{"compound": "tetragonal Hg4SSeTe2", "space_group": "I-42m, no. 121", "method": "PET-MAD-S 1.6 (machine-learned potential)", "heat of formation [eV atom⁻¹]": -0.21}
{"compound": "MgIn2Se4", "space_group": "R-3m", "method": "rVV10", "heat of formation [eV atom⁻¹]": -0.72}
{"compound": "cubic GaPtV", "space_group": "F-43m, no. 216", "method": "RPA@r2SCAN", "heat of formation [eV atom⁻¹]": -0.49}
{"compound": "rhombohedral Ag3FrP2Rb2", "space_group": "R-3m, no. 166", "method": "HSE", "heat of formation [eV atom⁻¹]": -0.35}
{"compound": "hexagonal HfN2Nb", "space_group": "P-6m2, no. 187", "system": "superlattice with 3/3 periodicity", "method": "HSE", "remark": "doubtful: it includes the strain energy of another functional's geometry", "heat of formation [eV atom⁻¹]": -1.46}
{"compound": "tetragonal BaGa2Si2Sr", "space_group": "P4mm, no. 99", "method": "HSE", "heat of formation [eV atom⁻¹]": -0.27}
{"compound": "Sc2In3Ga3N8", "space_group": "P3m1", "method": "LDA", "remark": "doubtful: it includes the strain energy of another functional's geometry", "heat of formation [eV atom⁻¹]": -0.83}
{"compound": "tetragonal FrNbS4Tl2", "space_group": "I-42m, no. 121", "method": "PET-MAD-S 1.6 (machine-learned potential)", "heat of formation [eV atom⁻¹]": -1.03}
{"compound": "tetragonal CCaCuN", "space_group": "P4/nmm, no. 129", "method": "GGA-PBEsol", "heat of formation [eV atom⁻¹]": -0.35}
{"compound": "TaAu3", "space_group": "I4/mmm", "method": "HSE", "remark": "doubtful: it includes the strain energy of another functional's geometry", "heat of formation [eV atom⁻¹]": 0.04}
{"compound": "rhombohedral B2CaO6Ti", "space_group": "R-3c, no. 167", "method": "r²SCAN", "heat of formation [eV atom⁻¹]": -3.04}
{"compound": "CuAlS2", "space_group": "P42/m", "method": "optPBE-vdW", "heat of formation [eV atom⁻¹]": -0.85}
{"compound": "trigonal C2Zr3", "space_group": "P-3m1, no. 164", "method": "GGA-PBEsol", "heat of formation [eV atom⁻¹]": -0.80}
{"compound": "CdP2", "space_group": "I4122", "method": "LDA", "heat of formation [eV atom⁻¹]": -0.11}
{"compound": "HgZn4S2Te3", "space_group": "R3m", "method": "optB86b-vdW", "remark": "doubtful: it includes the strain energy of another functional's geometry", "heat of formation [eV atom⁻¹]": -0.44}
{"compound": "La3YSc4S12", "space_group": "Pm", "method": "r²SCAN", "heat of formation [eV atom⁻¹]": -2.40}
{"compound": "monoclinic Ag2In2Se3Te3Zr2", "space_group": "Pm, no. 6", "method": "r²SCAN", "heat of formation [eV atom⁻¹]": -0.73}
{"compound": "cubic BiMo3", "space_group": "Pm-3n, no. 223", "method": "LDA", "heat of formation [eV atom⁻¹]": 0.47}
{"compound": "orthorhombic BCV2", "space_group": "Amm2, no. 38", "method": "HSE", "heat of formation [eV atom⁻¹]": -0.67}
{"compound": "trigonal HfMo4Ta", "space_group": "P-3m1, no. 164", "method": "HSE", "remark": "doubtful: it includes the strain energy of another functional's geometry", "heat of formation [eV atom⁻¹]": -0.01}
{"compound": "orthorhombic Ba2GeO4", "space_group": "Ama2, no. 40", "method": "vdW-DF-cx", "heat of formation [eV atom⁻¹]": -2.71}
{"compound": "trigonal C2N3Ta2Ti3", "space_group": "P3m1, no. 156", "method": "SevenNet-l3i5 (machine-learned potential)", "heat of formation [eV atom⁻¹]": -0.96}
{"compound": "Ta4TiN5", "space_group": "P-6m2", "method": "r²SCAN", "heat of formation [eV atom⁻¹]": -1.39}
{"compound": "Cs3RbS2", "space_group": "P-4m2", "method": "PBEsol+D3(BJ)", "heat of formation [eV atom⁻¹]": -1.20}